First-principles data

Calculations on TiMoTe4 (space group P-6m2) with DFT-LDA (remark: without LO-TO splitting) yield a highest zone-center phonon of 287 cm-1.
Calculations on SnSi5C6 (space group C222, #21) with PET-OMAD-S (machine-learned potential) yield an elastic Debye temperature of 884.3 K.
Calculations on Sc2AlN3 (space group I4/mmm, #139) (uniaxial ε_[001] = +2.25%, ε_⊥ = 0) with DFT (PBEsol) (remark: without LO-TO splitting) yield a highest zone-center phonon of 672 cm-1.
With OFR2, we obtain for MnFe5 (space group F-43m, #216) (at 5 gigapascals) a density of states within about 0.2 eV of the Fermi level of 0.638 states/eV per atom, a spin polarisation near the Fermi level of 13.92 % and a largest spin moment on one atom of 3.447 μB.
Calculations on HfPt3S8 (space group P-3m1, #164) with MACE-MPA-0+D3(BJ) (machine-learned potential) (remark: without LO-TO splitting) yield a highest zone-center phonon of 334 cm-1.
With PET-OMAD-S (machine-learned potential), we obtain for Mg2STe (space group P3m1, #156) (at 2 gigapascals) a mean lattice thermal conductivity at 300 K of 5.696 W/(m K), a lattice thermal conductivity across the c axis at 300 K of 6.178 W/(m K), a lattice thermal conductivity along the c axis at 300 K of 4.731 W/(m K) and a mean lattice thermal conductivity at 300 K with a single isotope of each element of 5.813 W/(m K).
With B3LYP, we obtain for PbGaAlTe4 (space group P4/nbm, #125) (remark: without LO-TO splitting) a highest zone-center phonon of 331 cm-1.
With PBEsol+SOC, we obtain for Ti2PdAgAl2 (space group P-6m2, #187) a computed band gap of 0.00 eV.